BEEF-vdW run on CdAsP (space group C2, No. 5) (remark: doubtful: it includes the strain energy of another functional's geometry) finished: E_f = 0.17 eV per atom
HSE06 run on CaPdSi3 (space group Cmmm), on the lattice of CaNiSi3 finished: near-Fermi-level density of states (DOS, window half-width ≈ 0.2 eV) = 0.245 states/eV per atom